First-principles data

| Crystal | Space group | Case | Theory | Result |
|---|---|---|---|---|
| Si2CGe | P3m1 | at 4 GPa | DFT (PBEsol) | length of lattice vector a 3.347 Å; lattice constant c 5.933 Å; calculated density 4.062 g cm⁻³; mean NN distance 2.012 Å; shortest Ge–neighbor distance in the first coordination shell 2.266 Å; first-shell Ge bond distance (max.) 2.353 Å |
| trigonal CdZnSSe | P3m1, trigonal | - | DFT (PBEsol) | length of lattice vector a 4.015 Å; lattice constant c 6.729 Å; calculated density 5.105 g cm⁻³; mean NN distance 2.441 Å; shortest Cd–neighbor distance in the first coordination shell 2.511 Å; first-shell Cd bond distance (max.) 2.578 Å |
| rhombohedral Nb2Ta3Ru3 | R-3m, rhombohedral | - | DFT (PBE) | length of lattice vector a 6.017 Å; lattice constant c 12.88 Å; calculated density 12.73 g cm⁻³; mean NN distance 2.761 Å; shortest Ta–neighbor distance in the first coordination shell 2.761 Å; first-shell Ta bond distance (max.) 3.009 Å |
| orthorhombic SnSi2Ge3 | Imm2, orthorhombic | -1% uniaxial strain along [010] | DFT (LDA) | length of lattice vector a 4.016 Å; b 11.91 Å; lattice constant c 5.706 Å; calculated density 4.779 g cm⁻³; mean NN distance 2.406 Å; shortest Si–neighbor distance in the first coordination shell 2.369 Å |